Calculated properties

We ran DFT (r2SCAN) on Ti3CAsN (No. 164) and found that its plasma frequency is 2.94 eV, its rms Fermi velocity is 4.14 ×10⁵ m/s, its resistivity times mean free path is 24.8 ×10⁻¹⁶ Ω m², its lowest plasma frequency is 2.54 eV, its highest plasma frequency is 3.13 eV and its resistivity times mean free path along best axis is 22.0 ×10⁻¹⁶ Ω m².